## uncharged aqueous species [B(C₂H₃O₂)₂(OH)(H₂O)], tetrahedral, singlet, ligand bound by 2 carboxyl O; ligand, in any protonation state: acetate
B3LYP-D4/C-PCM with no outer waters results
shortest B–O(carboxyl) bond length: 1.473 Å
longest B–O(carboxyl) bond length: 1.479 Å
B–O(hydroxide) bond distance: 1.399 Å
B–O(H2O) bond length: 1.583 Å